Calculations on TiPdNiGa (No. 216) with MACE-MPA-0 (machine-learned potential) yield a formation energy of -0.56 eV per atom.
Calculations on Ti6MnSb2 (No. 189) with PET-OMat-S (machine-learned potential) yield a formation energy of -0.39 eV per atom.
Calculations on BaPbAu2As2 (No. 164) with SCAN (remark: doubtful: it includes the strain energy of another functional's geometry) yield a formation energy of -0.61 eV per atom.
Calculations on Mg2PdGaO6 (No. 146) with DFT (r2SCAN) yield a formation energy of -1.80 eV per atom.
With hybrid DFT (HSE06), we obtain for Ba2SrCu3As3 (R32) (R32 order with 42% unlike pairs) (remark: doubtful: it includes the strain energy of another functional's geometry) a formation energy of -0.91 eV per atom.
Calculations on CuFeBr2I2 (No. 1) with hybrid DFT (HSE06) yield a formation energy of -0.66 eV per atom.
Calculations on CuAgC8P6 (No. 8) with DFT (LDA) (remark: doubtful: it includes the strain energy of another functional's geometry) yield a formation energy of 1.18 eV per atom.
With r2SCAN+D3(BJ), we obtain for ordered ZrSSe0.75Te0.25 (No. 156) a formation energy of -1.65 eV per atom.
Calculations on pyrite-type MgSe2 (Pa-3) with DFT (r2SCAN) (remark: doubtful: it includes the strain energy of another functional's geometry) yield a formation energy of -0.99 eV per atom.
With MACE-MPA-0 (machine-learned potential), we obtain for HgScAu (No. 189) a formation energy of -0.50 eV per atom.
With vdW-DF, we obtain for Cd5Zn2S6Se (No. 160) (remark: doubtful: it includes the strain energy of another functional's geometry) a formation energy of -0.79 eV per atom.
Calculations on PtNi2Si (No. 119) with DFT-PBEsol yield a formation energy of -0.48 eV per atom.
With vdW-DF2, we obtain for Au2AlBO4 (No. 82) a formation energy of -1.68 eV per atom.
Calculations on Ir2I5Br (Cm) with optPBE-vdW yield a formation energy of -0.48 eV per atom.
With DFT (r2SCAN), we obtain for Rh4Ni2In2BC (No. 139) a formation energy of -0.28 eV per atom.
With PET-MAD-S 1.6 (machine-learned potential), we obtain for Y4HfN5 (No. 87) a formation energy of -2.01 eV per atom.